Computed values

1. TiFeB2(100) [Pmn21], 9.1 Å slab: AM05 (remark: not the ground state) work function φ 3.97 eV
2. CoNi3Al4 [P4/mmm]: PBEsol electronic density of states near the Fermi level (within about 0.4 eV) 0.486 states/eV per atom
3. CoFe(10-10) [R-3m], 4.3 Å slab: PBE work function φ 4.20 eV
4. WGeSi(010) [Cm], 4.6 Å slab: PBEsol electronic density of states near the Fermi level (within about 0.2 eV) 0.677 states/eV per atom
5. B4 MgSe(11-20), 4.2 Å slab: PBEsol+D3 ionization energy 6.41 eV
6. Ca2Cu3O5 [Immm]: MACE-MPA-0 (machine-learned potential) volume per atom 11.6 Å3/atom
7. ZnSiBi2(11-20) [R3m], 6.8 Å slab: PBE average nearest-neighbour interatomic distance 2.660 Å, separation of the film's two opposite outermost atomic planes 5.260 Å, minimum nearest-neighbour distance 2.402 Å
8. MnFe2Ni9 [P4/mmm]: PBEsol electronic density of states near the Fermi level (within about 0.4 eV) 0.851 states/eV per atom, spin polarization P close to the Fermi level -34.04 %, largest single-site spin moment (m_max) 3.214 μB
9. ordered Mg0.5Zn0.5O(010) [Pmc21], 11.2 Å slab: PBEsol ionization energy 5.18 eV
10. hexagonal La2O3, Zr on the La site (Zr(La)), sublattice concentration 1/12: r2SCAN energy of substitution 2.21 eV
11. Mo(110) [Im-3m], 6.7 Å slab: LDA electronic density of states near the Fermi level (within about 0.2 eV) 0.973 states/eV per atom
12. HfTaCrN3(010) [Imm2], 6.5 Å slab: PBEsol work function φ 3.23 eV
13. Rb2CaH4, (001) slab, thickness of about 15 Å, with substitution of the outermost H by F: HSE06 calculated Eg 3.72 eV
14. InGaSSe [P-6m2], P substituting for S, 1 in 8: PBE+D3(BJ) (remark: doubtful: the moment doesn't fit the electron count, so bands are partly filled on this k-mesh) M_tot per cell 0.556 μB, largest single-site spin moment (m_max) 0.065 μB
15. TaNbO5 [Pm], neutral O vacancy (V(O)) (next to 1 Nb and 1 Ta), (001) biaxial strain ε = +2.4% (indexed on the ordered crystal's axes), 28 atoms per cell: PBEsol mean radial shift ⟨Δr⟩ of the defect's first neighbours (negative if inward) 0.363 Å, displacement d_max of the most displaced host atom 0.439 Å
16. CdZn2S2Se [P3m1], Au on the Zn site (Au(Zn)) (next to 3 S and 1 Se), sublattice concentration 1/8: PBE calculated max. energy gap near EF 1.260 eV, calculated energy gap between occupied and unoccupied states 0.000 eV
17. L12 Ni3Pt(111), 4.2 Å slab: PBE electronic density of states near the Fermi level (within about 0.2 eV) 1.601 states/eV per atom, spin polarization P close to the Fermi level -79.44 %, largest single-site spin moment (m_max) 0.782 μB
18. ordered GeTe0.25Se0.75 [R3m]: LDA elastic modulus C44 41.67 GPa, isotropic Poisson ratio (VRH) 0.228, speed of sound (longitudinal, polycrystalline) 3.960 km/s, transverse acoustic velocity vT in polycrystalline form 2.352 km/s, Debye temperature from elastic constants 273.6 K
19. Ge2SiN4 [I-42d], Sb on the Ge site (Sb(Ge)), sublattice concentration 1/8: PBEsol calculated max. energy gap near EF 1.354 eV, calculated energy gap between occupied and unoccupied states 0.000 eV
20. GeSiO4 [Cmmm], (100) surface, 9.2 Å film: TPSS calculated Eg 2.91 eV
21. zinc-blende HfC(110), 14.3 Å slab: PBE ionization energy 3.15 eV
22. ordered TiMo0.5W0.5Si4 [C222]: optB88-vdW volume per atom 14.2 Å3/atom
23. OsPtO4(010) [Cmmm], 9.7 Å slab: MACE-MPA-0 (machine-learned potential) specific surface energy 0.75 J/m²
24. Co, (111) slab, thickness of about 8 Å, with substitution of the outermost Co by Ni: PBE electronic density of states near the Fermi level (within about 0.2 eV) 1.396 states/eV per atom, spin polarization P close to the Fermi level -76.96 %, largest single-site spin moment (m_max) 1.692 μB
25. ordered Hf0.5Zr0.5Se2 [P21/m], free-standing 2D crystal, N = 2 layers: HSE03 calculated Eg 0.81 eV
26. MnCo4Ni3 [P-4m2]: PBEsol electronic density of states near the Fermi level (within about 0.4 eV) 1.230 states/eV per atom, spin polarization P close to the Fermi level -38.63 %, largest single-site spin moment (m_max) 2.858 μB
27. ordered MoS0.25Se1.75 [P3m1], Sb on the Mo site (Sb(Mo)) (site 1 of 4), x_Sb = 25%: GFN1-xTB (tight binding) (remark: doubtful: it relaxed to a cell whose proportions differ from the given one's by over 8%) calculated energy gap between occupied and unoccupied states 0.000 eV
28. ordered GeAs0.5P0.5 [Cm], free-standing 2D crystal, thickness 1 layer: revPBE+D3(BJ) EA 3.50 eV
29. ordered In0.4Ga0.4Al0.2N [R3m], neutral Al antisite on the In site (Al(In)) (site 2 of 2), vs. pure elements, 40 atoms/cell: LDA E_form -2.76 eV
30. rock-salt TlI(001), 14.2 Å slab: SCAN ionization energy 5.67 eV; vs measured: TlI (Cmcm): ionisation energy 5.6 eV (p-type)
31. ordered GaTe0.5Se0.5 [P-6m2]: r2SCAN+D4 E_f -0.52 eV atom⁻¹
32. TiV3O8 [P2/m], P on the O site (P(O)) (site 3 of 4), x_P = 6.25%: PBE cell length a 4.777 Å, lattice constant b 2.992 Å, c 9.352 Å, mean dopant–neighbour distance over the 3 closest atoms 1.643 Å, per-atom volume change ΔV/V0 9.651 %